At the DFT-HSE06 level, interstitial Si in beta-SiC (3C polytype, charge +3, spin 1/2, about C3v symmetry, nucleus: C with 4 Si at 1.87 to 1.89 Å, 6.45 Å from the atom with the most spin, mean of 6 alike) (remark: the cell is far too small for this state) shows a smallest-magnitude principal component of the carbon-13 HFC tensor of 16.3 MHz, an A(¹³C) principal value (second largest in magnitude) of 16.3 MHz, an A(¹³C) principal value (largest in magnitude) of 16.3 MHz and a core spin-polarisation contribution to the ¹³C Fermi contact term of 0.51 MHz.